Q: What does rev-vdW-DF2 give for atomic Cl adsorbed on Ru/Si-terminated CsCl-type RuSi(110) precovered with 16.5 Ru per nm² (A = 0.97 nm²) (remark: the surface itself rearranges; the program warned about an electronic state)?
A: The smallest bond length between Cl of the adsorbate and Ru of the surface is 2.32 Å.